Calculated properties

LiTlNpCl5 [C2/c] was studied in r2SCAN+rVV10, where its heat of formation equals -2.02 eV atom⁻¹.
Pb2NpO5 [Immm] was studied in DFT (r2SCAN), where its heat of formation equals -2.19 eV atom⁻¹.
Within DFT (r2SCAN), BaGa2Al [Pnma] is found to have a heat of formation of -0.46 eV atom⁻¹.
Sr2Pt3Ge [R-3m] was studied in DFT (r2SCAN), where its heat of formation equals -0.87 eV atom⁻¹.
Within r2SCAN+rVV10, Rb2Pu2SnSe6 [C2/m] is found to have a heat of formation of -1.40 eV atom⁻¹.
Within r2SCAN+rVV10, InBi [F-43m] is found to have a heat of formation of -0.04 eV atom⁻¹.
CsLiUSe3 [Cmcm] was studied in r2SCAN+rVV10, where its heat of formation equals -1.60 eV atom⁻¹.
Cu3Fe(PO4)4 [Pm] was studied in r2SCAN+U, where its heat of formation equals -1.74 eV atom⁻¹.
Y3RuZn8 [R3m] was studied in DFT (r2SCAN), where its heat of formation equals -0.32 eV atom⁻¹.
Ba4SmRu3O12 [Cm] was studied in DFT (r2SCAN), where its heat of formation equals -2.37 eV atom⁻¹.
CaLa2FeO6 [P-1] was studied in r2SCAN+U, where its heat of formation equals -2.96 eV atom⁻¹.
RbGdMnTe3 [Cmcm] was studied in r2SCAN+rVV10, where its heat of formation equals -1.29 eV atom⁻¹.
Zr4FeRh [P4/mcc] was studied in DFT (r2SCAN), where its heat of formation equals -0.29 eV atom⁻¹.
Within DFT (r2SCAN), MgZrAu4 [Cmmm] is found to have a heat of formation of -0.62 eV atom⁻¹.
Within r2SCAN+rVV10, SmH2I [R-3m] is found to have a heat of formation of -1.08 eV atom⁻¹.
Within DFT (r2SCAN), Cs2(H3PO4)(SeO4) [P21/c] is found to have a heat of formation of -1.61 eV atom⁻¹.